First-principles data

Li₂TaPO₆ (R3) by TPSS => electron effective mass 1.26 mₑ